First-principles data

With r2SCAN meta-GGA, we obtain for an In atom (bonded to 6 O at 2.14 to 2.27 Å) in amorphous In-Ga-Zn oxide (In:Ga:Zn = 3:1:2) (defect-free, quenched sample 1) (remark: such values missed their lab check, which had only other elements; a learned potential made the glass) a nuclear quadrupole interaction constant C_Q(¹¹⁵In) of 113 MHz and an asymmetry parameter η of the electric field gradient tensor of 0.48. With HSE06 at r²SCAN's lattice, we obtain for the C_O–Si_Hf pair in monoclinic hafnium oxide (P2₁/c) (charge +2, at a 3-fold site of O, C1 symmetry, local vibrational mode: the 2nd highest of 2) (remark: its lab check passed, but had no case like this; may lie within the host's longitudinal optical band) a vibrational frequency in the harmonic approximation of 902 cm⁻¹.